Calculated properties

Calculations on wolframite InTaO4 (P2/c) with mBEEF yield a threshold energy for strong absorption (10 per micrometer) of 4.662 eV, a reflectivity at 589 nm of 13.88 %, an index of refraction n for 589 nm light of 2.188, a k (589 nm) of 0.000, an index of refraction n for 193 nm light of 2.197 and a k (193 nm) of 1.458. With r²SCAN, we obtain for BaAl2ZrO6 (R-3) a threshold energy for strong absorption (10 per micrometer) of 5.474 eV, a reflectivity at 589 nm of 8.673 %, an index of refraction n for 589 nm light of 1.835, a k (589 nm) of 0.000, an index of refraction n for 193 nm light of 1.947 and a k (193 nm) of 0.598. With evGW0@r2SCAN, we obtain for C₄HfSi₃ (Amm2) (Imm2 configuration, 42% heteroatomic pairs) a threshold energy for strong absorption (10 per micrometer) of 3.246 eV, a reflectivity at 589 nm of 26.88 %, an index of refraction n for 589 nm light of 3.153, a k (589 nm) of 0.001, an index of refraction n for 193 nm light of 2.757 and a k (193 nm) of 1.929. With r²SCAN, we obtain for HgNa₂SSe₃Si (Cm) a threshold energy for strong absorption (10 per micrometer) of 2.389 eV, a reflectivity at 589 nm of 24.38 %, an index of refraction n for 589 nm light of 2.942, a k (589 nm) of 0.156, an index of refraction n for 193 nm light of 2.379 and a k (193 nm) of 1.235. Calculations on ordered MgSn₀.₅Si₀.₅As₂ (I4̄) (+2% equibiaxial strain in (100), other strain components zero) with PBEsol yield a threshold energy for strong absorption (10 per micrometer) of 1.675 eV, a reflectivity at 589 nm of 41.70 %, an index of refraction n for 589 nm light of 3.869, a k (589 nm) of 1.684, an index of refraction n for 193 nm light of 1.107 and a k (193 nm) of 2.360. Experimentally, TeO2 (P41212) has a refractive index of 2.26 (at 633 nm). With PBEsol, we obtain for α-TeO2 (P41212) a threshold energy for strong absorption (10 per micrometer) of 3.052 eV, a reflectivity at 589 nm of 22.34 %, an index of refraction n for 589 nm light of 2.793, a k (589 nm) of 0.000, an index of refraction n for 193 nm light of 2.042 and a k (193 nm) of 1.532. Calculations on Sc3InO6 (R3) with HSE06 yield a threshold energy for strong absorption (10 per micrometer) of 6.045 eV, a reflectivity at 589 nm of 11.36 %, an index of refraction n for 589 nm light of 2.017, a k (589 nm) of 0.000, an index of refraction n for 193 nm light of 2.965 and a k (193 nm) of 0.512. With HSEsol, we obtain for Ag₃AlGa₂S₆ (P31m) (P31m configuration, 67% heteroatomic pairs) a threshold energy for strong absorption (10 per micrometer) of 2.924 eV, a reflectivity at 589 nm of 25.80 %, an index of refraction n for 589 nm light of 3.064, a k (589 nm) of 0.005, an index of refraction n for 193 nm light of 2.415 and a k (193 nm) of 1.819. Calculations on skippenite (Bi₂Se₂Te) (R3̄m) (+1.2% [0001] uniaxial strain) with LDA yield a threshold energy for strong absorption (10 per micrometer) of 1.221 eV, a reflectivity at 589 nm of 61.70 %, an index of refraction n for 589 nm light of 5.467, a k (589 nm) of 3.909, an index of refraction n for 193 nm light of 1.022 and a k (193 nm) of 1.199. In the lab, unstrained MgSiO3 (phase not stated) shows a refractive index of 1.65 (at 589 nm). Calculations on magnesium metasilicate post-perovskite (Cmcm) (-3% isotropic strain within the (001) plane) with DD-r2SCANH yield a threshold energy for strong absorption (10 per micrometer) of 10.75 eV, a reflectivity at 589 nm of 5.896 %, an index of refraction n for 589 nm light of 1.641, a k (589 nm) of 0.000, an index of refraction n for 193 nm light of 1.714 and a k (193 nm) of 0.000. In experiments on BaO (Fm-3m), the refractive index is 1.98 (at 589.3 nm, 293 K). With evGW0@r2SCAN, we obtain for B8 barium monoxide a threshold energy for strong absorption (10 per micrometer) of 5.106 eV, a reflectivity at 589 nm of 11.41 %, an index of refraction n for 589 nm light of 2.020, a k (589 nm) of 0.000, an index of refraction n for 193 nm light of 2.356 and a k (193 nm) of 0.902. Calculations on InSSbSe₂ (P3m1) (-1% [112̄0] uniaxial strain) with HSE06+D3(BJ) yield a threshold energy for strong absorption (10 per micrometer) of 1.947 eV, a reflectivity at 589 nm of 45.05 %, an index of refraction n for 589 nm light of 4.925, a k (589 nm) of 0.864, an index of refraction n for 193 nm light of 1.061 and a k (193 nm) of 1.941. Calculations on N₂TeZr₂ (Immm) with LDA yield a threshold energy for strong absorption (10 per micrometer) of 2.234 eV, a reflectivity at 589 nm of 37.08 %, an index of refraction n for 589 nm light of 4.101, a k (589 nm) of 0.228, an index of refraction n for 193 nm light of 2.062 and a k (193 nm) of 1.565. With r²SCAN, we obtain for F₆IrLi (R3̄m) a threshold energy for strong absorption (10 per micrometer) of 2.840 eV, a reflectivity at 589 nm of 11.23 %, an index of refraction n for 589 nm light of 2.008, a k (589 nm) of 0.000, an index of refraction n for 193 nm light of 2.226 and a k (193 nm) of 0.262. With HSE06, we obtain for Li₄S₄Zr (I4̄2m) a threshold energy for strong absorption (10 per micrometer) of 4.490 eV, a reflectivity at 589 nm of 12.90 %, an index of refraction n for 589 nm light of 2.121, a k (589 nm) of 0.000, an index of refraction n for 193 nm light of 2.110 and a k (193 nm) of 1.115. Calculations on AgCu₃Si₂Te₈Zn₂ (C2) with PBEsol yield a threshold energy for strong absorption (10 per micrometer) of 1.211 eV, a reflectivity at 589 nm of 33.56 %, an index of refraction n for 589 nm light of 3.534, a k (589 nm) of 0.848, an index of refraction n for 193 nm light of 1.421 and a k (193 nm) of 2.245. With r²SCAN, we obtain for B₂Ga₂N₅Sc (R3m) a threshold energy for strong absorption (10 per micrometer) of 3.846 eV, a reflectivity at 589 nm of 18.67 %, an index of refraction n for 589 nm light of 2.521, a k (589 nm) of 0.000, an index of refraction n for 193 nm light of 2.595 and a k (193 nm) of 1.100. In the lab, AgInS2 (chalcopyrite, I-42d) shows a refractive index of 2.5. Calculations on orthorhombic AIS with PBEsol yield a threshold energy for strong absorption (10 per micrometer) of 2.159 eV, a reflectivity at 589 nm of 25.45 %, an index of refraction n for 589 nm light of 2.960, a k (589 nm) of 0.448, an index of refraction n for 193 nm light of 2.082 and a k (193 nm) of 1.751. Calculations on IKNiO₆ (P312) with mTASK yield a threshold energy for strong absorption (10 per micrometer) of 2.362 eV, a reflectivity at 589 nm of 20.09 %, an index of refraction n for 589 nm light of 2.622, a k (589 nm) of 0.072, an index of refraction n for 193 nm light of 1.255 and a k (193 nm) of 0.666. With HSE06, we obtain for ThCuNO (P4/nmm) a threshold energy for strong absorption (10 per micrometer) of 3.297 eV, a reflectivity at 589 nm of 25.80 %, an index of refraction n for 589 nm light of 3.041, a k (589 nm) of 0.252, an index of refraction n for 193 nm light of 3.037 and a k (193 nm) of 1.663. With r²SCAN, we obtain for CuNbO₃ (R3̄) a threshold energy for strong absorption (10 per micrometer) of 1.452 eV, a reflectivity at 589 nm of 41.19 %, an index of refraction n for 589 nm light of 3.390, a k (589 nm) of 1.945, an index of refraction n for 193 nm light of 1.910 and a k (193 nm) of 1.389. Calculations on GeHfO₈Zn₄ (C2/m) with PBEsol yield a threshold energy for strong absorption (10 per micrometer) of 3.904 eV, a reflectivity at 589 nm of 15.45 %, an index of refraction n for 589 nm light of 2.295, a k (589 nm) of 0.031, an index of refraction n for 193 nm light of 2.116 and a k (193 nm) of 0.854. Calculations on HfI₂O (R3m) (1 GPa) with HSE06+D3 yield a threshold energy for strong absorption (10 per micrometer) of 3.511 eV, a reflectivity at 589 nm of 22.86 %, an index of refraction n for 589 nm light of 2.824, a k (589 nm) of 0.148, an index of refraction n for 193 nm light of 2.209 and a k (193 nm) of 1.472. Measurements on PbSe (Fm-3m) find a refractive index of 4.624 (at 1060 nm). Calculations on PbSe (I4/mmm) with HSE06 yield a threshold energy for strong absorption (10 per micrometer) of 1.948 eV, a reflectivity at 589 nm of 41.40 %, an index of refraction n for 589 nm light of 4.524, a k (589 nm) of 0.606, an index of refraction n for 193 nm light of 0.876 and a k (193 nm) of 1.472.